First-principles data

[r2SCAN+rVV10] bilayer of VSe2Br2: normal stiffness = 43.0 GPa/nm, shear stiffness = 10.6 GPa/nm, gap between the layers' outermost nuclei = 2.465 Å
[r2SCAN with HSE06 band edges] InGaAs2(110) with a Pt5Ga3 overlayer (remark: this method failed its lab check): electron barrier = 0.05 eV, hole barrier = 0.47 eV